DFT results

RPBE//r²SCAN+rVV10 gives the etch step (*O)SiF3 + ClF3(g) → *OClF2 + SiF4(g) (ClF3 breaking the last Si-O back bond; once the site has reacted with 1 HF) on low-quartz SiO₂ (0001) surface capped with F at 9.7 atoms per nm² (simulation box with 1.44 nm² in-plane area) (remark: not checked against measurements) an adsorption energy before reaction (negative if bound) of 0.20 eV, a reaction energy (from the separated reactants to the separated products) of -0.23 eV, a reaction energy (from the separated reactants to the separated products, at the best site found) of -0.12 eV and a reaction energy (from the separated reactants to the adsorbed products, before desorption) of 0.37 eV.